Calculated properties

[ωB97M-V//ωB97X-D3(BJ)] gas-phase reaction Ru(chd)(CO)2 + Si(OH)2(OSiH3)2 → RuH(OSi(OH)(OSiH3)2)(chd)(CO)2, second reactant: a molecular model of a geminal silanol; surface modeled: silica; chd: 1,3-cyclohexadiene (remark: not checked against measurements; the new group bends back onto the metal, which a surface may not allow): enthalpy of reaction at 298 K = -55.0 kJ/mol, reaction free energy ΔG at 100 °C and 1 bar = 29.0 kJ/mol, reaction free energy ΔG at 200 °C and 1 bar = 51.7 kJ/mol, reaction free energy ΔG at 300 °C and 1 bar = 74.2 kJ/mol, reaction free energy ΔG at 400 °C and 1 bar = 96.6 kJ/mol